compound	functional	orientationally averaged electronic relative permittivity ε_r,∞	static refractive index n(0) averaged over directions	optical anisotropy Δn (n_e − n_o)	expt.
rhombohedral aluminum fluoride	DFT-PBE	1.935	1.391	0.001	refractive index 1.38 (at 589 nm)
gallium phosphide	DFT-PBEsol	10.61	3.258	0.000	electronic permittivity 9.1 (optical dielectric constant), refractive index 3.37 (sphalerite)